| Crystal | System | Functional | Remark | E_B(Ir 4f7/2) (E_F = 0, calibrated to one experimental line) [eV] | XPS chemical shift of Ir 4f7/2 from the substrate component [eV] |
|---|---|---|---|---|---|
| bare (111)-oriented iridium surface | surface Ir atom (bonded to 9 Ir, and to C of the adsorbate; 0.1 Å above the adsorbate-free surface's top heavy atom) beside the adsorbed product of the step OMe* → H2C=O* + H* (earlier: OMe is adsorbed alone), coverage 0.98 per nm² | RPBE ΔSCF on r²SCAN+rVV10 geometries | the product may have lower forms | 60.46 | -0.35 |